Al5As2PSe3 [#25] was studied in DFT-r2SCAN, where its pressure coefficient of the band gap dE_g/dP equals -56.1 meV/GPa, its calculated band gap volume deformation potential equals 3.04 eV, its calculated rate of change of the minimum vertical gap with the natural logarithm of volume equals 2.22 eV and its bulk modulus equals 54.2 GPa.
Within DFT-r2SCAN, BaTiTeO6 [#163] is found to have a pressure coefficient of the band gap dE_g/dP of 11.6 meV/GPa, a calculated band gap volume deformation potential of -1.04 eV, a calculated rate of change of the minimum vertical gap with the natural logarithm of volume of -0.92 eV and a bulk modulus of 89.6 GPa.
zinc cyanamide [#122] was studied in DFT-r2SCAN, where its pressure coefficient of the band gap dE_g/dP equals 35.3 meV/GPa, its calculated band gap volume deformation potential equals -2.05 eV, its calculated rate of change of the minimum vertical gap with the natural logarithm of volume equals -1.88 eV and its bulk modulus equals 58.0 GPa.
Within r2SCAN+U+rVV10, C3H4FeO5 [#7] is found to have a pressure coefficient of the band gap dE_g/dP of -65.1 meV/GPa, a calculated band gap volume deformation potential of 1.52 eV, a calculated rate of change of the minimum vertical gap with the natural logarithm of volume of 1.52 eV, a volume dependence of the magnetic moment, ∂ln m/∂ln V of 0.00 and a bulk modulus of 23.3 GPa.
Within DFT-r2SCAN, CaTe2O5 [#14] is found to have a pressure coefficient of the band gap dE_g/dP of -90.0 meV/GPa, a calculated band gap volume deformation potential of 2.67 eV, a calculated rate of change of the minimum vertical gap with the natural logarithm of volume of 2.61 eV and a bulk modulus of 29.7 GPa.
TiSnO4 [#65] was studied in DFT-r2SCAN, where its pressure coefficient of the band gap dE_g/dP equals 16.9 meV/GPa, its calculated band gap volume deformation potential equals -3.68 eV, its calculated rate of change of the minimum vertical gap with the natural logarithm of volume equals -3.68 eV and its bulk modulus equals 217 GPa.
Within r2SCAN+rVV10, C14H15NOS [#7] is found to have a pressure coefficient of the band gap dE_g/dP of -83.6 meV/GPa, a calculated band gap volume deformation potential of 0.92 eV, a calculated rate of change of the minimum vertical gap with the natural logarithm of volume of 1.23 eV and a bulk modulus of 11.1 GPa.
Within r2SCAN+rVV10, WMoSe4 [P-3m1] is found to have a pressure coefficient of the band gap dE_g/dP of -83.1 meV/GPa, a calculated band gap volume deformation potential of 3.24 eV, a calculated rate of change of the minimum vertical gap with the natural logarithm of volume of -1.05 eV and a bulk modulus of 39.0 GPa.